Calculated properties

Calculations on Mg2Ta2O7(010) (P-1) (5.1 Å film) with PBEsol yield an E_vac − E_CBM of 2.8 eV. Calculations on a nanosheet of ZnPS3 (P-1) (2 layers) with GLLB-SC (remark: doubtful) yield a direction-averaged hole mass mh (harmonic mean) of 0.693 m₀.